At the r2SCAN+U level, CuGd3O6 (P-1) shows a magnetisation of 0.00 T and a lead of parallel spins over the best other order of -3 meV per magnetic atom.
At the r2SCAN+U level, Mn5O8 (C2/m) shows a magnetisation of 0.00 T and a lead of parallel spins over the best other order of -1 meV per magnetic atom.
According to r²SCAN, Heusler MnRh2Sn has a magnetisation of 0.96 T, a size of the spin polarisation at Fermi level of 64 % and a lead of parallel spins over the best other order of 60 meV per magnetic atom. Experiment gives MnRh2Sn (Fm-3m) a saturation moment per atom of 0.775 μB (L21, spontaneous magnetisation at 4.2 or 5 K).
According to r2SCAN+U, CaNi2O10P2 (Fddd) has a magnetisation of 0.09 T, a size of the spin polarisation at Fermi level of 5 % and a lead of parallel spins over the best other order of -22 meV per magnetic atom.